Compound; Symmetry; Functional; Remark; Result
Li4OI2; I4/mmm; PBEsol; doubtful; "mean lattice thermal conductivity at 300 K 1.961 W/(m K); mean lattice thermal conductivity at 300 K with a single isotope of each element 1.971 W/(m K); birefringence (extraordinary less ordinary index) -0.017"
Ta2SrS5O; Cm; r2SCAN; -; "lowest optical phonon at the zone centre (negative if imaginary) -46.40 cm⁻¹; mean electronic relative permittivity 7.166; long-wavelength refractive index (mean over directions) 2.677"